r2SCAN + one-dimensional multiphonon theory with HSE06 coupling gives the point defect Os_Si in low quartz (silicon dioxide) (net spin moment: 0 μB for charge 0, 1 μB for charge -1, metastable defect configuration for charge -1) (remark: the spin is unsure; a lower electronic state was found; the carrier changes its orbital on the way; a real capture probably passes through an excited state; from an extrapolated curve; depends on where the coupling is taken; such values missed their lab check badly, and real capture can be far faster) a direct non-radiative multiphonon capture cross-section for electrons at 300 K, defect initially in charge state 0 of 4.3e-17 cm².
optB88-vdW//rev-vdW-DF2 predicts that AlCl2/Rh(211) (remark: the same calculation in rev-vdW-DF2 missed its lab check; some starts fell apart, so it may be short-lived) has an E_form (ref. Al(s), HCl(g), H2(g)) of -4.98 eV.